| Crystal | Symmetry | Method | Lowest optical phonon at the zone centre (negative if imaginary) [cm⁻¹] |
|---|---|---|---|
| YScCTe | P63mc | DFT-PBEsol | 76.53 |